Task: estimate the r²SCAN+rVV10 result for the reaction [CH3O3S]* + HfCp(NMe2)3 → NMe2* + [CH3O3S]Hf(C5H5)(NMe2)2 (HfCp(NMe2)3 = (cyclopentadienyl)tris(dimethylamido)hafnium) at a full inhibitor layer of methanesulfonic acid (bound by MeSO3H + OH* → CH3SO3* + H2O; 3.4 per nm²) on a-SiO₂ (4.1 OH/nm²) (1.45 nm² cell) (remark: an unconfirmed saddle; one patch of a glass that a learned potential made; the slab has a lower form).
Answer: reacting Hf-O distance at the transition state 3.77 Å, reacting N-Si distance at the transition state 2.94 Å, reacting Hf-N distance at the transition state 2.23 Å and reacting O-Si distance at the transition state 1.69 Å

Task: estimate the HSE06 ΔSCF on r²SCAN geometries result for an O atom (neighbours Ga at 1.87 Å (which has 3 O), In at 2.11 Å (4 O), In at 2.22 Å (4 O); 2.26 Å from the defect) at an O vacancy holding one H (charge +1; as H on metal; the missing O was bonded to 1 In, 1 Ga and 1 Zn; nearest metals Ga at 1.6 Å, Zn at 2.1 Å, In at 2.5 Å, Zn at 3.0 Å and In at 3.6 Å) in amorphous InGaZnO4 of low density (5.24 g/cm³) (remark: not checked against measurements; a learned potential made the glass; without the cell's charged background, about 0.2 eV higher per unit of positive charge).
Answer: ΔEB(O 1s) with respect to the pristine-film O average 0.29 eV